MgZn2O3 in P3m1, no. 156 (+3% (0001) biaxial strain, out-of-plane dimension fixed) was studied in r2SCAN, where its average nearest-neighbour interatomic distance equals 2.001 Å, its shortest Zn nearest-neighbour distance equals 2.001 Å and its longest Zn–neighbour distance in the first coordination sphere equals 2.025 Å.
Mo2RuAl3 in P63/mmc (on the lattice of Nb2RuAl3) was studied in r2SCAN, where its average nearest-neighbour interatomic distance equals 2.571 Å and its average Mo-site bond length (16 nearest neighbors) equals 3.015 Å.
Within r2SCAN, Ga3B2As5 in I-4m2, no. 119 (cell parameters taken from Al3B2As5) is found to have an average nearest-neighbour interatomic distance of 2.291 Å and an average Ga-site bond length (4 nearest neighbors) of 2.401 Å.
ordered Ba0.75Sr0.25O in Pm-3m, no. 221 (strained +4.5% in shear between [110] and [001]) was studied in r2SCAN, where its average nearest-neighbour interatomic distance equals 2.731 Å, its shortest Sr nearest-neighbour distance equals 2.731 Å and its longest Sr–neighbour distance in the first coordination sphere equals 2.732 Å.
Within r2SCAN, Ba2PtZn in Amm2, no. 38 (cell parameters taken from Sr2PtZn) is found to have an average nearest-neighbour interatomic distance of 2.899 Å and an average Ba-site bond length (7 nearest neighbors) of 3.306 Å.
ordered Cd0.5Zn0.5Se0.25Te0.75 in Cm, no. 8 (cell parameters taken from Mg2Zn2SeTe3) was studied in r2SCAN, where its average nearest-neighbour interatomic distance equals 2.596 Å and its average Cd-site bond length (4 nearest neighbors) equals 2.757 Å.
alpha-BeO (strained +3.6% in shear between [11-20] and [0001]) was studied in r2SCAN, where its average nearest-neighbour interatomic distance equals 1.635 Å, its shortest Be nearest-neighbour distance equals 1.635 Å and its longest Be–neighbour distance in the first coordination sphere equals 1.656 Å.
Sc2RuAl in Fm-3m (on the lattice of Sc2RuCo) was studied in r2SCAN, where its average nearest-neighbour interatomic distance equals 2.727 Å and its average Al-site bond length (8 nearest neighbors) equals 2.727 Å.
In2Ga3P5 in I-4m2 (on the lattice of In2Ga3As5) was studied in r2SCAN, where its average nearest-neighbour interatomic distance equals 2.504 Å and its average P-site bond length (4 nearest neighbors) equals 2.533 Å.
Within r2SCAN, LiHfIrGe in F-43m, no. 216 (strained +1.5% in shear between [001] and [110]) is found to have an average nearest-neighbour interatomic distance of 2.669 Å, a shortest Ir nearest-neighbour distance of 2.671 Å and a longest Ir–neighbour distance in the first coordination sphere of 2.716 Å.
Within r2SCAN, GaAl2P3 in Immm, no. 71 (cell parameters taken from GaAl2As3) is found to have an average nearest-neighbour interatomic distance of 2.605 Å and an average P-site bond length (6 nearest neighbors) of 2.646 Å.
V4As2CN in P-3m1, no. 164 (cell parameters taken from V4Au2CN) was studied in r2SCAN, where its average nearest-neighbour interatomic distance equals 2.208 Å and its average As-site bond length (12 nearest neighbors) equals 2.840 Å.
Within r2SCAN, ZrAgGa in P-6m2, no. 187 (cell parameters taken from ZrAgAl) is found to have an average nearest-neighbour interatomic distance of 2.750 Å and an average Ga-site bond length (3 nearest neighbors) of 2.601 Å.
Within r2SCAN, In3Ga2Al2As7 in R3m, no. 160 (cell parameters taken from In3Ga2Al2Sb7) is found to have an average nearest-neighbour interatomic distance of 2.680 Å and an average As-site bond length (4 nearest neighbors) of 2.741 Å.
Within r2SCAN, Zr8Pt2AgAu in I4/mmm (-2.4% biaxial strain in the (100) plane, other dimensions held) is found to have an average nearest-neighbour interatomic distance of 2.873 Å, a shortest Au nearest-neighbour distance of 2.922 Å and a longest Au–neighbour distance in the first coordination sphere of 3.297 Å.
Within r2SCAN, CoB2 in P63/mmc, no. 194 (cell parameters taken from RuB2) is found to have an average nearest-neighbour interatomic distance of 1.953 Å and an average Co-site bond length (8 nearest neighbors) of 2.206 Å.
Within r2SCAN, LaSc2AlN4 in Pmmm, no. 47 (cell parameters taken from YSc2AlN4) is found to have an average nearest-neighbour interatomic distance of 2.149 Å and an average La-site bond length (6 nearest neighbors) of 2.397 Å.
Mo4AuC2As in P-6m2, no. 187 (cell parameters taken from Ta4AuC2As) was studied in r2SCAN, where its average nearest-neighbour interatomic distance equals 2.311 Å and its average Mo-site bond length (3 nearest neighbors) equals 2.161 Å.
Pd4Se in P-421c, no. 114 (-3% (001) biaxial strain, out-of-plane dimension fixed) was studied in r2SCAN, where its average nearest-neighbour interatomic distance equals 2.416 Å, its shortest Se nearest-neighbour distance equals 2.416 Å and its longest Se–neighbour distance in the first coordination sphere equals 2.478 Å.
Within r2SCAN, BaZn in P4/mmm, no. 123 (cell parameters taken from BaMg) is found to have an average nearest-neighbour interatomic distance of 3.791 Å and an average Zn-site bond length (8 nearest neighbors) of 3.791 Å.
Within HSE06, Y3Sc2Ga2N7 in I4/mmm (on the lattice of Y3Sc2In2N7) is found to have an average nearest-neighbour interatomic distance of 2.199 Å and an average Ga-site bond length (6 nearest neighbors) of 2.316 Å.
PtCoO2 delafossite (strained +1.5% in shear between [0001] and [11-20]) was studied in r2SCAN, where its average nearest-neighbour interatomic distance equals 1.919 Å, its shortest Co nearest-neighbour distance equals 1.892 Å and its longest Co–neighbour distance in the first coordination sphere equals 1.897 Å.
B2NP in P-4m2, no. 115 (+2% strain along [001], no Poisson relaxation) was studied in r2SCAN, where its average nearest-neighbour interatomic distance equals 1.749 Å, its shortest B nearest-neighbour distance equals 1.698 Å and its longest B–neighbour distance in the first coordination sphere equals 1.900 Å.
LaHg3Al in I4mm, no. 107 (cell parameters taken from LaZn3Al) was studied in r2SCAN, where its average nearest-neighbour interatomic distance equals 2.588 Å and its average distance from the Hg site to its first coordination shell equals 2.626 Å.
HfSe in P-6m2, no. 187 (cell parameters taken from TiSe) was studied in r2SCAN, where its average nearest-neighbour interatomic distance equals 2.598 Å and its average Hf-site bond length (6 nearest neighbors) equals 2.598 Å.
Within r2SCAN, Ca2Sn in Fm-3m, no. 225 (cell parameters taken from Ca2Ge) is found to have an average nearest-neighbour interatomic distance of 3.106 Å and an average Sn-site bond length (8 nearest neighbors) of 3.106 Å.
Within PBEsol, Ag2SiSe3 in P21/c, no. 14 (cell parameters taken from Ag2SiS3) is found to have an average nearest-neighbour interatomic distance of 2.350 Å and an average distance from the Se site to its first coordination shell of 2.271 Å.
CsLiS in P-6m2, no. 187 (cell parameters taken from CsLiSe) was studied in PBEsol, where its average nearest-neighbour interatomic distance equals 2.926 Å and its average S-site bond length (3 nearest neighbors) equals 2.551 Å.
chalcostibite CuSbS2 in Pnma, no. 62 (-2.4% (001) biaxial strain, out-of-plane dimension fixed) was studied in HSE06, where its average nearest-neighbour interatomic distance equals 2.329 Å, its shortest Cu nearest-neighbour distance equals 2.290 Å and its longest Cu–neighbour distance in the first coordination sphere equals 2.312 Å.
Within r2SCAN, Ti2Zn in P-62m, no. 189 (cell parameters taken from Ti2Al) is found to have an average nearest-neighbour interatomic distance of 2.766 Å and an average Zn-site bond length (12 nearest neighbors) of 2.836 Å.
Within r2SCAN, NbRu3 in Pmm2, no. 25 (cell parameters taken from MoRu3) is found to have an average nearest-neighbour interatomic distance of 2.657 Å and an average Nb-site bond length (12 nearest neighbors) of 2.711 Å.
Within r2SCAN, Y3Ir2CuAl3 in P-62m, no. 189 (cell parameters taken from Y3Ni2CuAl3) is found to have an average nearest-neighbour interatomic distance of 2.700 Å and an average Ir-site bond length (9 nearest neighbors) of 2.818 Å.